First-principles data

GGA-PBEsol predicts that MgBePb2P4 in I-4 has a wavenumber of the lowest-lying optical phonon at the Brillouin zone centre (negative if imaginary) of 59.12 cm-1. LDA gives KScS₂ in P3̄m1 (remark: without LO-TO splitting) a highest phonon wavenumber at q = 0 (without LO–TO splitting) of 345 cm-1.